DFT results

compound	space group	functional	result
tetragonal Ca1 Pd1 Y1	I4mm, #107	r2SCAN	electrons per atom (filled shells, Y 4d) 2.1; band centre from the Fermi level (filled shells, Y 4d) -1.74 eV; electrons per atom (filled shells, Pd 4d) 9.4; band centre from the Fermi level (filled shells, Pd 4d) -3.35 eV
monoclinic Co1 H6 Li3	C2/m, #12	r2SCAN	electrons per atom (filled shells, Co 3d) 8.0; band centre from the valence band top (filled shells, Co 3d) -0.68 eV; electrons per atom (filled shells, H 1s) 1.4; band centre from the valence band top (filled shells, H 1s) -2.95 eV